Simulation summary

Zn$_{4}$PdSc in F-43m, neutral Pd-site vacancy, relative to the pure elements, supercell of 24 atoms by hybrid DFT (HSE06) (remark: doubtful: it includes the strain energy of another functional's geometry) → formation energy 2.43 eV
MgY2Al in P4/mmm, neutral Al vacancy, 32-atom cell, from the pure elements by PET-MAD-S 1.6 (machine-learned potential) → formation energy 1.98 eV
Ni$_{4}$Ru$_{8}$VTi$_{3}$ in I4/mmm by vdW-DF2 → density of states within about 0.4 eV of the Fermi level 0.938 states/eV per atom
VGeO$_{4}$ in I4$_{1}$md by MACE-MPA-0 (machine-learned potential) → shear modulus (Hill average) 99.77 GPa, Young's modulus (Hill average) 256.6 GPa, elastic constant C11 367.4 GPa, elastic constant C12 45.80 GPa, elastic constant C13 153.6 GPa, elastic constant C33 385.9 GPa
InSc$_{2}$Y$_{3}$N$_{6}$ in C2/m, Y-site Zr (site 1 of 2), on 1 of 9 sublattice sites by r²SCAN+SOC → substitution energy -0.39 eV
Ni3Fe in P4/nmm, (100) surface, 7.3 Å film by hybrid DFT (HSE06) (remark: doubtful: it includes the strain energy of another functional's geometry) → surface energy 1.66 J/m2
VNi6In in P4/mmm, neutral In-on-Ni antisite (next to 8 Ni and 4 V), 32-atom cell, from the pure elements by DFT-PBEsol → formation energy 1.65 eV
Cu$_{6}$AuPt in P4/mmm, Pt-site Mn, on 1 of 4 sublattice sites by DFT (r2SCAN) → lattice constant a 3.714 Å, lattice constant c 7.386 Å, mean distance from the doped site to its 12 nearest neighbours 2.599 Å, change in volume per atom -0.076 %
CrSi in P4/nmm, neutral C interstitial defect, 32-atom simulation cell by hybrid DFT (HSE06) → density of states within about 0.4 eV of the Fermi level 0.320 states/eV per atom
(10-10)-oriented Al$_{2}$Cu$_{3}$Ti surface in P6$_{3}$/mmc, d$_{slab}$ = 3.5 Å by DFT-PBEsol → density of states within about 0.2 eV of the Fermi level 0.804 states/eV per atom
AlGa$_{8}$Ni$_{6}$ in R-3 by MACE-MPA-0 (machine-learned potential) → formation energy -0.43 eV/atom
(110)-oriented Ga$_{4}$NiTi$_{5}$ surface in P4/mmm, d$_{slab}$ = 5.9 Å by DFT (r2SCAN) (remark: doubtful) → density of states within about 0.2 eV of the Fermi level 1.028 states/eV per atom
ZnCuIr$_{2}$ in P4mm by DFT (r2SCAN) → lattice constant a 2.727 Å, lattice constant c 7.259 Å, density 15.79 g/cm³, mean distance to the nearest neighbour 2.622 Å, shortest distance between two atoms 2.585 Å
Mg7YZn5 in C2, Ga substituting for Zn (12-fold site), 1 in 10 by DFT-PBEsol → density of states within about 0.4 eV of the Fermi level 0.318 states/eV per atom
Sc4PAsSb2 in P2/m, Te substituting for As, 1 in 4 by hybrid DFT (HSE06) → density of states within about 0.4 eV of the Fermi level 0.159 states/eV per atom
ordered ZrTiGe$_{0.5}$Si$_{0.5}$ in P4mm, Si-site Al, on 1 of 4 sublattice sites by hybrid DFT (HSE06) → density of states within about 0.4 eV of the Fermi level 0.662 states/eV per atom